DFT results

* Mo3WTe8 in Imm2, -2.4% uniaxial strain along [100]: r²SCAN+rVV10 maximum first-shell bond length around tungsten 2.730 angstrom, mean transverse strain ε_trans 0.488 %
* WO3 in Pbcn, +2.4% uniaxial strain along [001]: HSE maximum first-shell bond length around tungsten 2.138 angstrom
* Ta6NbWC4N4 in Fmm2, -1% uniaxial deformation along [010]: r²SCAN maximum first-shell bond length around tungsten 2.237 angstrom, mean transverse strain ε_trans 0.221 %
* SnWO5 in C2, +1% uniaxial deformation along [010]: r²SCAN maximum first-shell bond length around tungsten 2.116 angstrom, mean transverse strain ε_trans -0.283 %
* W3CrB4 in Imm2, -1.5% uniaxial deformation along [100]: r²SCAN maximum first-shell bond length around tungsten 2.544 angstrom, mean transverse strain ε_trans 0.407 %